Calculated properties

formula & symmetry & method & net magnetic moment μ [μB per atom] \\
\hline
scandium platinum silicide (Sc$_{4}$Pt$_{7}$Si$_{2}$) & Pbam, orthorhombic & r2SCAN & 0.0 \\
K$_{2}$Ge(OH)$_{6}$ & R-3, rhombohedral & r²SCAN+rVV10 & 0.0 \\